DFT results

TaNbS4 in P-3m1 (4 + 4 superlattice) was studied in HISS, where its density of electronic states g(E) within roughly 0.4 eV on either side of the Fermi level equals 0.564 states/eV per atom.

Within DFT-r2SCAN, ordered Mn2CoSn0.5Si0.5 in P-4m2, no. 115 (superlattice with 2/2 periodicity) (remark: doubtful) is found to have a density of electronic states g(E) within roughly 0.4 eV on either side of the Fermi level of 0.554 states/eV per atom, a spin polarization ratio near the Fermi energy of 34.98 % and a highest spin magnetic moment among all atomic sites of 3.444 μB.